{"compound": "tetragonal Mo3Al2", "space_group": "P4/mbm", "method": "PBEsol", "remark": "without LO-TO splitting", "highest zone-center phonon [cm-1]": 492}
{"compound": "tetragonal SrScSb", "space_group": "I4/mmm", "method": "HSE06", "remark": "without LO-TO splitting", "highest zone-center phonon [cm-1]": 227}
{"compound": "PbSnS2", "space_group": "R3m", "method": "SevenNet-0 (machine-learned potential)", "remark": "without LO-TO splitting", "highest zone-center phonon [cm-1]": 224}
{"compound": "Ti2CAs", "space_group": "R3m", "method": "SevenNet-0 (machine-learned potential)", "remark": "without LO-TO splitting", "highest zone-center phonon [cm-1]": 531}
{"compound": "rhombohedral In3GaPSb3", "space_group": "R3m", "system": "under 2 GPa pressure", "method": "PET-OMat-S (machine-learned potential)", "remark": "without LO-TO splitting", "highest zone-center phonon [cm-1]": 298}
{"compound": "Cu2Zn4AlSi", "space_group": "P-6m2", "method": "PBEsol", "remark": "without LO-TO splitting", "highest zone-center phonon [cm-1]": 346}
{"compound": "SiSn", "space_group": "P63mc", "system": "-0.5% biaxial strain in the (0001) plane", "method": "HSE06", "remark": "without LO-TO splitting", "highest zone-center phonon [cm-1]": 361}
{"compound": "monoclinic Bi4SSeTe4", "space_group": "Pm", "method": "rVV10", "remark": "without LO-TO splitting", "highest zone-center phonon [cm-1]": 185}
{"compound": "triclinic BeAl2Te3Se", "space_group": "P1", "system": "-1.5% uniaxial strain parallel to [100]", "method": "r2SCAN", "remark": "without LO-TO splitting", "highest zone-center phonon [cm-1]": 460}
{"compound": "IrZn2Ge", "space_group": "P63/mmc", "method": "SevenNet-l3i5 (machine-learned potential)", "remark": "without LO-TO splitting", "highest zone-center phonon [cm-1]": 192}
{"compound": "Sn2GeSSe5", "space_group": "P3m1", "system": "+1.8% shear strain between [11-20] and [1-100]", "method": "r2SCAN+D3(BJ)", "remark": "without LO-TO splitting", "highest zone-center phonon [cm-1]": 327}
{"compound": "monoclinic GaAl2N2P", "space_group": "Cm", "system": "+2.4% (100) biaxial strain", "method": "r2SCAN", "remark": "without LO-TO splitting", "highest zone-center phonon [cm-1]": 670}